Computed values

When the point defect Cl_Se in ullmannite-type BiIrSe is calculated with HSE06 (remark: further charges may be stable), the transition level above valence band (+1/0) is 1.18 eV and the transition level below conduction band (+1/0) is 0.00 eV. We ran r²SCAN+rVV10 with HSE06 band edges on the point defect F_Te in BaY2Te4 (#62) (site 4c at 0.37 0.25 0.53) and found that its transition level above valence band (+1/0) is 1.38 eV and its transition level below conduction band (+1/0) is 0.03 eV. When Ga_Zr-N_O in monoclinic ZrO2 is calculated with r2SCAN, the transition level above valence band (+4/+3) is 0.18 eV, the transition level above valence band (+3/+2) is 0.74 eV and the transition level above valence band (+2/-2) is 1.59 eV. When the point defect O_N in β-Ge3N4 (#176) (site 2c at 1/3 2/3 0.25) is calculated with DD-RSH-CAM, the transition level above valence band (+1/-1) is 3.74 eV and the transition level below conduction band (+1/-1) is 0.69 eV. We ran r²SCAN+rVV10 with HSE06 band edges on the point defect Se_P in CdSbP (#5) and found that its transition level above valence band (+1/0) is 0.70 eV and its transition level below conduction band (+1/0) is 0.01 eV. When the point defect V_Cu in AgCuS (#63) is calculated with r²SCAN with HSE06 band edges, the transition level above valence band (0/-1) is 0.04 eV and the transition level below conduction band (0/-1) is 0.98 eV. We ran r²SCAN with HSE06 band edges on the point defect H_i in KCa4(BO3)3 (#40) and found that its transition level above valence band (+1/-1) is 3.76 eV and its transition level below conduction band (+1/-1) is 2.73 eV. When the point defect O_i in Al4CO4 (#36) is calculated with HSE06, the transition level above valence band (0/-2) is 3.49 eV and the transition level below conduction band (0/-2) is 1.69 eV. We ran HSE06 on the point defect Fe_Mg in BaMg2Bi2 (#164) and found that its transition level above valence band (0/-1) is 1.04 eV and its transition level below conduction band (0/-1) is 0.08 eV. When the point defect V_H in KGaH4 (#62) (site 8d at 0.08 0.02 0.82) is calculated with HSE06 (remark: further charges may be stable), the transition level above valence band (+1/0) is 4.03 eV, the transition level below conduction band (+1/0) is 2.21 eV, the transition level above valence band (0/-1) is 4.33 eV and the transition level below conduction band (0/-1) is 1.91 eV. When the point defect Mg_Ga in Bi25GaO39 (#1) is calculated with DD-RSH-CAM (remark: further charges may be stable), the transition level above valence band (+2/-1) is 1.34 eV and the transition level below conduction band (+2/-1) is 2.71 eV. We ran DD-RSH-CAM on Be on In's site in ZnInGaO4 (R3m) and found that its transition level above valence band (0/-1) is 2.21 eV and its transition level below conduction band (0/-1) is 2.26 eV. We ran r²SCAN with HSE06 band edges on the point defect N_i in Hf2(CN2)N2 (#164) (remark: further charges may be stable) and found that its transition level above valence band (-1/-2) is 2.09 eV, its transition level below conduction band (-1/-2) is 1.45 eV, its transition level above valence band (-2/-3) is 2.54 eV and its transition level below conduction band (-2/-3) is 1.00 eV. When C on N's site in Ca3AlN3 (P21/c) (site 4e at 0.26 0.62 0.53) is calculated with HSE06, the transition level above valence band (+1/0) is 0.84 eV, the transition level below conduction band (+1/0) is 2.80 eV, the transition level above valence band (0/-1) is 1.63 eV and the transition level below conduction band (0/-1) is 2.01 eV. We ran HSE06 on the point defect F_Se in ordered AgAlTe1.5Se0.5 (#5) and found that its transition level above valence band (+1/-1) is 1.20 eV and its transition level below conduction band (+1/-1) is 0.87 eV. We ran r²SCAN with HSE06 band edges on Al on Zn's site in LiZn(CO3)(OH) (Pmn21) (remark: further charges may be stable) and found that its transition level above valence band (+1/0) is 3.85 eV and its transition level below conduction band (+1/0) is 2.07 eV. We ran r²SCAN with HSE06 band edges on Li on Ca's site in Ca2ZnN2 (I4/mmm) and found that its transition level above valence band (0/-1) is 0.07 eV and its transition level below conduction band (0/-1) is 1.57 eV. We ran r²SCAN with HSE06 band edges on the point defect F_O in AlVO4 (#12) (site 4i at 0.14 0 0.01) (remark: further charges may be stable) and found that its transition level above valence band (+1/0) is 2.48 eV and its transition level below conduction band (+1/0) is 1.39 eV. We ran r²SCAN with HSE06 band edges on interstitial Si in CuSi2P3 (Cc) (remark: further charges may be stable) and found that its transition level above valence band (+2/+1) is 0.70 eV, its transition level below conduction band (+2/+1) is 0.28 eV, its transition level above valence band (+1/0) is 0.77 eV and its transition level below conduction band (+1/0) is 0.21 eV. When the point defect V_O in CaHfTi2O7 (#2) (site 2i at 0.07 0.22 0.79) is calculated with HSE06 (remark: further charges may be stable), the transition level above valence band (+2/+1) is 3.92 eV, the transition level below conduction band (+2/+1) is 0.71 eV, the transition level above valence band (+1/0) is 4.46 eV and the transition level below conduction band (+1/0) is 0.17 eV. We ran HSE06 on the point defect V_O in trigonal HfMo2O8 (#163) (site 12i at 0.16 0.5 0.13) (remark: further charges may be stable) and found that its transition level above valence band (+2/+1) is 3.71 eV and its transition level below conduction band (+2/+1) is 0.95 eV. When Li on Zn's site in Ba2ZnSi2O7 (C2/c) is calculated with HSE06 (remark: further charges may be stable), the transition level above valence band (0/-1) is 0.86 eV and the transition level below conduction band (0/-1) is 5.06 eV. We ran HSE06 on the point defect Cu_i in B1 RbH and found that its transition level above valence band (+3/+2) is 0.16 eV, its transition level below conduction band (+3/+2) is 3.74 eV, its transition level above valence band (+2/+1) is 0.43 eV, its transition level below conduction band (+2/+1) is 3.47 eV, its transition level above valence band (+1/0) is 3.84 eV and its transition level below conduction band (+1/0) is 0.06 eV. When the point defect P_S in 1T-HfS2 (#164) is calculated with r²SCAN+rVV10 with HSE06 band edges, the transition level above valence band (0/-1) is 0.59 eV and the transition level below conduction band (0/-1) is 1.27 eV. When H_i-H_i in wurtzite BeO (#186) is calculated with PBE0, the transition level above valence band (+2/0) is 4.37 eV and the transition level above valence band (0/-2) is 7.30 eV. We ran HSE06 on F on O's site in CaTiTeO6 (P312) and found that its transition level above valence band (+1/-1) is 3.34 eV and its transition level below conduction band (+1/-1) is 0.95 eV. When the point defect Al_Mg in ordered MgSe0.5S0.5 (#166) is calculated with HSE06 (remark: further charges may be stable), the transition level above valence band (+1/-1) is 2.57 eV and the transition level below conduction band (+1/-1) is 0.33 eV. We ran HSE06 on the point defect N_O in YBiO4 (#13) (site 4g at 0.25 0.45 0.98) (remark: further charges may be stable) and found that its transition level above valence band (+3/+2) is 1.35 eV, its transition level below conduction band (+3/+2) is 0.81 eV, its transition level above valence band (+2/+1) is 1.36 eV, its transition level below conduction band (+2/+1) is 0.80 eV, its transition level above valence band (+1/0) is 1.86 eV and its transition level below conduction band (+1/0) is 0.30 eV. When the point defect K_Ba in BaMo4O8(PO4)2 (#121) is calculated with HSE06 (remark: further charges may be stable), the transition level above valence band (0/-1) is 1.10 eV and the transition level below conduction band (0/-1) is 2.12 eV. When the point defect H_i in In2AlSb3 (#119) is calculated with r²SCAN+rVV10 with HSE06 band edges, the transition level above valence band (+1/-1) is 0.37 eV and the transition level below conduction band (+1/-1) is 0.57 eV. When the point defect Li_Hg in Ag2HgSiS4 (#121) is calculated with r²SCAN with HSE06 band edges, the transition level above valence band (0/-1) is 0.09 eV and the transition level below conduction band (0/-1) is 1.44 eV. When the point defect Cu_Zn in ZnBr2 (#142) is calculated with DD-RSH-CAM, the transition level above valence band (0/-1) is 3.88 eV and the transition level below conduction band (0/-1) is 2.28 eV.